Simulation summary

At the MACE-MPA-0 (machine-learned potential) level, a P atom occupying a Te lattice site (P_Te) in stannite-type Cu2HgSnTe4 (1/16 substitution) shows a substitution energy of 0.47 eV.

At the DFT-LDA level, Ni2Pd2Cu [Cmcm] shows a calculated E_g of 0.00 eV.

At the PBEsol+DMFT level, a neutral Li interstitial defect (Li_i) in SrCuTeO6 [P312] (periodic cell with 27 atoms) shows a maximum dynamically screened moment of a d shell in the paramagnetic state of 0.641 Bohr magnetons and an instantaneous d-shell moment (maximum over sites) of 1.079 Bohr magnetons.

At the DFT (PBEsol) level, Zr4PtSi [P4/mcc] shows a lowest Γ-point phonon frequency excluding acoustic modes (imaginary reported as negative) of 90.97 cm-1.

According to r2SCAN+D3(BJ), a neutral S vacancy (Vac_S) (next to 2 Hf and 1 V) in HfVS2Se2 [Cm] (periodic cell with 36 atoms) has an average outward relaxation of the first-neighbor shell around the defect of 0.374 angstrom and a maximum host-atom displacement of 0.458 angstrom.

At the HSE06 hybrid DFT level, a neutral Sr vacancy (V_Sr) (site 1 of 2) in LiSr3Ru2O9 [P-3] (45-atom host supercell, chemical potentials taken from the elemental phases) (remark: doubtful: it includes the strain energy of another functional's geometry) shows a ΔE_f of 7.02 eV.

At the DFT-LDA level, HgSb2SeSCl2 [Cm] (remark: doubtful: it includes the strain energy of another functional's geometry) shows a ΔH_f of -0.50 eV/atom.

At the mBEEF level, Fe2Pt3 [Fdd2] (remark: doubtful: it includes the strain energy of another functional's geometry) shows a ΔH_f of -0.27 eV/atom.

At the MS1 level, In3GaTe3S [Cm] shows a calculated E_g of 0.26 eV.

At the rev-vdW-DF2 level, a Sr atom occupying a Ta lattice site (Sr_Ta) in L21 TaCo2Al (1/8 substitution) (remark: doubtful: it includes the strain energy of another functional's geometry) shows a substitution energy of 2.85 eV.

According to DFT (PBEsol), Pb substituting for Nb in ferroelectric LiNbO3 [R3c] (1 in 8) has a total spin magnetic moment of the cell of 1 Bohr magnetons and a maximum site-projected spin moment of 0.127 Bohr magnetons.

At the HSE06 hybrid DFT level, a Sn atom occupying a Zn lattice site (Sn_Zn) (site 3 of 5) in Zn15In [P-6m2] (1/45 substitution) shows a N(E) within ~0.4 eV of E_F of 0.202 states/eV per atom.

At the optPBE-vdW level, Sc4FeTe(001) surface [C2/c] (d_slab = 5.1 Å) shows a N(E) within ~0.2 eV of E_F of 1.226 states/eV per atom.

According to MACE-MPA-0 (machine-learned potential), Pt8Cu3Ag [P-4m2] (remark: doubtful: the cell and its end members may not have kept one structure) has an E_mix (ref. Pt2Ag and Pt2Cu, both Fd-3m) of -0.293 meV/atom.

At the BEEF-vdW level, CrRu2(001) surface [C2/m] (d_slab = 6.0 Å) shows a N(E) within ~0.2 eV of E_F of 1.410 states/eV per atom, a spin polarisation in the vicinity of the Fermi level of -0.40 % and a maximum site-projected spin moment of 1.953 Bohr magnetons.

According to PET-OMat-S (machine-learned potential), TaV3CrRh [Pm] has an E_mix (ref. V4CrRh and Ta4CrRh, both Cmmm) of 26.43 meV/atom.